- La2STeH2 (P-3m1), uniaxially strained by +3% along [1-100], zero transverse strain: r2SCAN meta-GGA hole mass (harmonic mean over directions) 0.767 m_e, energy relative to the unstrained cell 7.554 meV/atom, uniaxial stress, positive in tension 3.895 GPa
- PbMgSSe (R3m), at 6 GPa: r2SCAN meta-GGA volume 21.6 Å³ per atom
- CSe2 (Pnma): r²SCAN+rVV10 mean electron effective mass 1.40 electron masses
- CS2 (Pbcn): evGW@r²SCAN theoretical band gap 6.80 eV